DFT results

1. adsorbate-free Pt(111), C atom (bonded to O and 2 C) of intact adsorbed acetylacetone (enol), 0.94 nm⁻² coverage: r2SCAN+rVV10 C-O bond distance 1.31 Å, length of the shortest carbon–carbon bond 1.43 Å, maximum bond distance r<sub>max</sub>(C–C) 1.49 Å, z − z(top heavy atom of the adsorbate-free surface) 2.7 Å
2. bare In0.5Ga0.5As(110), C atom (bonded to O and 2 C; one of 2 alike) of intact adsorbed acetylacetone (enol), coverage 0.69 per nm²: r2SCAN+rVV10 (remark: the alloy is an ordered stand-in) C-O bond distance 1.32 Å, length of the shortest carbon–carbon bond 1.38 Å, maximum bond distance r<sub>max</sub>(C–C) 1.48 Å, z − z(top heavy atom of the adsorbate-free surface) 2.5 Å